Simulation summary

Task: estimate the r2SCAN+rVV10 result for WTa3SeTe7 (R3m, rhombohedral).
Answer: DOS near EF (about ±0.4 eV) 0.527 states/eV per atom